{"formula": "Sr4BiO7", "sg": "P21", "xc": "r2SCAN+rVV10", "remark": "the magnetic order is undecided", "total magnetic moment per atom [μB per atom]": 0.1}
{"formula": "Hf3N2", "sg": "Immm", "xc": "r²SCAN", "total magnetic moment per atom [μB per atom]": 0.0}
{"formula": "CdAlSbS", "sg": "R3m", "xc": "HSE06", "total magnetic moment per atom [μB per atom]": 0.0}
{"formula": "cubic double perovskite Ba2CaOsO6", "xc": "r²SCAN", "total magnetic moment per atom [μB per atom]": 0.2}
{"formula": "Pb7MgTi12O32", "sg": "Cm", "xc": "HSE06+D3", "total magnetic moment per atom [μB per atom]": 0.0}
{"formula": "Mn3Zn5", "sg": "Cmmm", "xc": "r²SCAN", "remark": "the magnetic order is undecided", "total magnetic moment per atom [μB per atom]": 0.5}
{"formula": "Ba2La2O5", "sg": "Pnma", "xc": "r2SCAN+rVV10", "total magnetic moment per atom [μB per atom]": 0.0}
{"formula": "CaMn(C3H2O4)2·4H2O", "sg": "C2/c", "xc": "r2SCAN+U+rVV10", "remark": "the magnetic order is undecided", "total magnetic moment per atom [μB per atom]": 0.2}
{"formula": "LaIrCu", "sg": "Imma", "xc": "r²SCAN", "total magnetic moment per atom [μB per atom]": 0.0}
{"formula": "VNi4Zn3", "sg": "I4/mmm", "xc": "r²SCAN", "total magnetic moment per atom [μB per atom]": 0.4}
{"formula": "Gd2Al3Si4", "sg": "Cmce", "xc": "r²SCAN", "remark": "the magnetic order is undecided", "total magnetic moment per atom [μB per atom]": 1.6}
{"formula": "Bi24IrSb7Se48", "sg": "Cm", "xc": "r2SCAN+rVV10", "total magnetic moment per atom [μB per atom]": 0.0}